Computed values

When As3Ca2Pt7Sc (I-4m2, no. 119) is calculated with r2SCAN, the lightness (L*) is 79, the a* is -1, the color parameter b* is 6 and the chroma C* is 6.

When O6RhSr2Zr (P-1, no. 2) is calculated with r2SCAN, the density of states at the Fermi energy is 0.38 per eV per atom.

We ran r2SCAN on LaIrSi (P4/nmm) and found that its mean Bader charge on lanthanum atoms is 1.27 e, its mean Bader charge on iridium atoms is -1.45 e and its mean Bader charge on silicon atoms is 0.18 e.

We ran r2SCAN on ScNi6Sn6 (P6/mmm) and found that its density of states at the Fermi energy is 0.41 per eV per atom.

When As2PuTc4 (Cmmm, no. 65) is calculated with r2SCAN, the EFG Vzz (As) is 14.0 ×10²¹ V/m², the asymmetry parameter η of the As EFG tensor is 0.16, the absolute value of eQV_zz/h at the arsenic nucleus is 106 MHz and the highest NQR transition frequency for As is 53.0 MHz.

We ran r2SCAN+U on Cl2FMn (C2/m, no. 12) and found that its calculated min. direct gap is 0.81 eV.

When Cs2TaNiSe4 (C2/c) is calculated with r2SCAN+rVV10, the hole mass along the b-axis is 2.8 m0 and the effective mass of holes at 7° to the c-axis is 20 m0.

We ran r2SCAN shifted to the HSE06 gap on BaF6PdRb (Imma, no. 74) and found that its photon energy hν at the 1 per micron onset of direct absorption is 3.27 eV, its calculated blueshift of the absorption onset from the bandgap is 0.02 eV, its photon energy hν at the 10 per micron onset of direct absorption is 3.27 eV, its α_dir(589 nm) is 0.00 per μm and its limiting efficiency of a 0.5-micrometre-thick solar cell based on the direct absorption spectrum is 2.4 %.

When HfNbPdZr (P4mm, no. 99) is calculated with r2SCAN, the density of states at the Fermi energy is 0.79 per eV per atom.

When Ag2S8U3 (C2/m, no. 12) is calculated with r2SCAN+rVV10, the total magnetic moment per atom is 0.2 μ_B/atom.

When ordered Mg0.5Zn1.5Pd (C2/c, no. 15) is calculated with r2SCAN, the mean Bader charge on magnesium atoms is 1.59 e, the mean Bader charge on palladium atoms is -0.93 e and the mean Bader charge on zinc atoms is 0.09 e.

We ran r2SCAN on CaCuGe2 (Cmcm, no. 63) and found that its plasma frequency ωp is 4.87 eV, its root-mean-square Fermi velocity is 7.87 ×10⁵ m/s, its product of resistivity and mean free path is 17.6 ×10⁻¹⁶ Ω m², its lowest free-carrier plasma energy is 1.98 eV, its max. plasma freq. is 5.83 eV and its resistivity–mean free path product along the best axis is 12.6 ×10⁻¹⁶ Ω m².

We ran r2SCAN on Ca2TiPt4Ga3 (P-4m2) and found that its volume dependence of the magnetic moment, ∂ln m/∂ln V is 1.57 and its B is 120 GPa.

We ran r2SCAN on Co4Si5 (P21/m, no. 11) and found that its real part of the dielectric function at 633 nm is 12 and its ε2 at 633 nm is 17.

We ran r2SCAN+U+rVV10 on F12Ta2V (P-1, no. 2) and found that its G is 16.2 GPa, its elastic modulus is 39.3 GPa, its ν is 0.22, its ρ is 5.30 g cm⁻³, its B is 22.4 GPa and its elastic anisotropy index Aᵁ is 0.73.

We ran r2SCAN+rVV10 shifted to the HSE06 gap on C24H38Cu4I6N4O4 (P-1, no. 2) and found that its refractive index extrapolated to infinite wavelength is 1.84, its high-frequency dielectric constant ε∞ is 3.39, its refractive index n (λ = 589 nm) is 1.90, its optical anisotropy Δn in the long-wavelength limit is 0.125, its 589 nm birefringence is 0.158 and its photon energy hν at the 1 per micron onset of direct absorption is 2.95 eV.

We ran r2SCAN on MgCoSi (P4/nmm) and found that its lightness (L*) is 72, its a* is 6, its color parameter b* is 7 and its chroma C* is 9.

We ran r2SCAN+rVV10 on vanadium trifluoride oxide (Pna21, no. 33) and found that its hole mass along the b-axis is 11 m0 and its m*h,∥c is 20 m0.

When YAg7Zn5 (Imm2) is calculated with r2SCAN, the Y 4d orbital occupancy per atom is 2.3, the occupied Y 4d band center relative to the Fermi level is -2.29 eV, the Ag 4d orbital occupancy per atom is 9.8, the occupied Ag 4d band center relative to the Fermi level is -5.13 eV, the Zn 3d orbital occupancy per atom is 10 and the occupied Zn 3d band center relative to the Fermi level is -7.70 eV.

When Y2CuAg (P4/mmm) is calculated with r2SCAN, the first-neighbor distance r(Y–Ag) is 3.08 Å and the first-neighbor distance r(Y–Cu) is 3.08 Å.

We ran r2SCAN on Mg2Rh5AlB2 (P4/mbm) and found that its elastic stiffness C11 is 323 GPa, its elastic stiffness C12 is 136 GPa, its elastic stiffness C13 is 112 GPa, its elastic stiffness C33 is 411 GPa, its elastic stiffness C44 is 93.1 GPa and its elastic stiffness C66 is 103 GPa.

When Br6CaKY (P-31c, no. 163) is calculated with r2SCAN+rVV10, the mean Bader charge on potassium atoms is 0.86 e, the mean Bader charge on calcium atoms is 1.56 e, the mean Bader charge on yttrium atoms is 2.10 e and the mean Bader charge on bromine atoms is -0.75 e.

We ran r2SCAN+rVV10 on KTe6Zr2 (Amm2, no. 38) and found that its plasma frequency ωp is 4.03 eV, its root-mean-square Fermi velocity is 12.0 ×10⁵ m/s, its product of resistivity and mean free path is 41.0 ×10⁻¹⁶ Ω m², its lowest free-carrier plasma energy is 0.40 eV, its max. plasma freq. is 6.89 eV and its resistivity–mean free path product along the best axis is 14.9 ×10⁻¹⁶ Ω m².

When C16H16N2O4Se (C2/c, no. 15) is calculated with r2SCAN+rVV10, the EFG Vzz (N) is -7.29 ×10²¹ V/m², the asymmetry parameter η of the N EFG tensor is 0.15, the absolute value of eQV_zz/h at the nitrogen nucleus is 3.61 MHz, the highest NQR transition frequency for N is 2.84 MHz, the EFG Vzz (Se) is -62.4 ×10²¹ V/m² and the asymmetry parameter η of the Se EFG tensor is 0.44.